DFT results

[GGA-PBEsol] AgInSn [Cm]: density of states within about 0.2 eV of the Fermi level = 0.420 states/eV per atom
[PET-MAD-S 1.6 (machine-learned potential)] pyrite-type Se2Zn(110) slab [Pa-3], film thickness 6.7 Å: surface energy = 0.45 J/m2
[DFT-LDA] AsCdGeP [R3m], point defect S_As, 1 in every 7 substituted: density of states within about 0.4 eV of the Fermi level = 0.343 states/eV per atom
[GGA-PBEsol] CN3Ti4 [Pmmm]: energy of formation = -1.72 eV/atom
[r²SCAN] GaBSb2 [R3m], (11-20) surface, 8.0 Å film: electron affinity = 4.33 eV
[GGA-PBE] HfO4Sn [Pmn2_1], point defect Bi_Sn, 1 in every 4 substituted: substitution energy = 2.54 eV
[GGA-PBE] Li2CuS2 [Pmm2], neutral Cu vacancy, 30-atom cell: mean outward shift of the defect site's first shell of neighbours = 0.328 Å, largest shift of a host atom = 0.387 Å
[HSE] Mo4Te5Se3, sheet (remark: doubtful): electron affinity = 3.76 eV
[DFT-LDA] Bi2FeSe4 [R-3m], two-dimensional structure, 2L: net moment = 0.57 μB/atom
[GGA-PBEsol] STe2Zn3 [Cm] (remark: doubtful: it includes the strain energy of another functional's geometry): energy of formation = -0.48 eV/atom
[PBE+D3(BJ)] As2Sb2Se3Te3 [P-1]: volume = 26.9 Å³/atom
[HSE] Pb3Sn2S5 [C2/m], (010) surface, 8.4 Å film: computed smallest direct gap = 1.778 eV
[GGA-PBEsol] NTiW(11-20) slab [P3m1], film thickness 7.5 Å: surface energy = 3.03 J/m2
[GGA-PBEsol] Al2CuMn(110) slab [P4/mmm], film thickness 5.9 Å: work function = 4.72 eV
[PBE+D3(BJ)] ordered Sn0.2Si0.8C [R3m], neutral point defect H_i, 30 atoms per supercell (remark: doubtful): net spin moment of the cell = 0.000 μB, largest spin moment on one atom = 0.000 μB
[GGA-PBE] HfN4TiZr2 [Pmm2]: density of states within about 0.4 eV of the Fermi level = 0.302 states/eV per atom